Li2Pd2PtSN8 [C2/m, monoclinic] / RPBE (remark: doubtful: it includes the strain energy of another functional's geometry) / excess enthalpy over a mechanical mixture of R-3m Li2Pd3SN8 and R-3m Li2Pt3SN8 -7.210 meV per atom